Computed values

1. trigonal UIn2Ra3O9 [#164]: HSE06 calculated Eg 3.13 eV
2. orthorhombic Ac2CaH8 [#71]: r2SCAN principal component of the electric field gradient at the calcium site 2.01 ×10²¹ V/m², asymmetry parameter of the electric field gradient at Ca 0.36, Ca quadrupolar coupling constant CQ (absolute value) 1.98 MHz, highest Ca NQR frequency 0.419 MHz, principal component of the electric field gradient at the actinium site -10.4 ×10²¹ V/m², asymmetry parameter of the electric field gradient at Ac 0.68
3. orthorhombic Cr5O12 [#60]: r2SCAN+U shortest Cr–O distance 1.55 angstrom
4. BaYMn2O6 [C2/m]: r2SCAN+U principal component of the electric field gradient at the manganese site 0.58 ×10²¹ V/m², asymmetry parameter of the electric field gradient at Mn 0.20, Mn quadrupolar coupling constant CQ (absolute value) 4.59 MHz, highest Mn NQR frequency 1.37 MHz
5. monoclinic Ga2Au6Cu [#12]: r2SCAN unscreened free-electron (Drude) plasma energy 7.24 eV, lowest bare plasma energy over all polarisations 6.96 eV, negative of the ratio of the real to the imaginary part of the permittivity at 633 nm 1.3, solar absorptance αs (opaque) 22 %, daylight transmission at 10 nm thickness 31 %, energy width ΔE of the hyperbolic window 0.00 eV
6. Na2SO4-III: r2SCAN calculated Eg 5.97 eV
7. Au4Zn4Sn [I4/m]: r2SCAN colour parameter L* 92, a* 0.00, b* 2, C* value in CIELAB color space 2
8. trigonal AlNi6Zr2 [#164]: r2SCAN worst-axis resistivity scaling figure of merit ρ0 × λ 17.0 ×10⁻¹⁶ Ω m²
9. monoclinic MoMgBaF7 [#14]: r2SCAN+U electron effective mass me* along the a direction 49 m_e
10. rhombohedral UTh3Ca4N8 [#166]: r2SCAN Ca 3d PDOS at EF (states/eV/Ca atom) 0.29, Th 6d PDOS at EF (states/eV/Th atom) 0.39, Th 5f PDOS at EF (states/eV/Th atom) 0.071, U 6d PDOS at EF (states/eV/U atom) 0.17, U 5f PDOS at EF (states/eV/U atom) 1.79, N 2p PDOS at EF (states/eV/N atom) 0.033
11. tetragonal ScNaTe4 [#125]: HSE06 calculated smallest direct band-gap energy Eg,dir 1.26 eV, bandgap calculated with spin–orbit coupling (SOC) 0.29 eV, calculated SOC-corrected minimum direct gap 1.21 eV
12. orthorhombic Pt3Rh2Nb3 [#47]: r2SCAN Drude plasma frequency 4.40 eV, RMS Fermi velocity 4.22 ×10⁵ m/s, λ × ρ0 12.0 ×10⁻¹⁶ Ω m², lowest Drude plasma frequency 3.91 eV, max. plasma freq. 4.82 eV, figure of merit ρλ along the optimal transport axis 9.72 ×10⁻¹⁶ Ω m²
13. orthorhombic Zn5Zr3 [#65]: r2SCAN ⟨q_Bader⟩(Zr) 1.21 e, ⟨q_Bader⟩(Zn) -0.73 e
14. NbMnIrGa [F-43m]: r2SCAN optical absorption per unit volume of a small spherical particle in water between 400 and 700 nm 9.5 μm²/μm³, optical absorption per unit volume of a small spherical particle in water between 700 and 1350 nm 4.9 μm²/μm³
15. Ni5Rh5Ir2 [C2/m], 193Ir Mössbauer spectrum: r2SCAN isomeric shift of iridium referred to Ir metal 0.82 mm/s
16. monoclinic ZrPbTl2Se4 [#15]: r2SCAN+rVV10 pressure derivative of the band gap -62.7 meV/GPa, calculated hydrostatic deformation potential of the gap (dE_g/dlnV) 2.73 eV, calculated dE_g^dir/d ln V 2.83 eV, bulk modulus of elasticity 43.5 GPa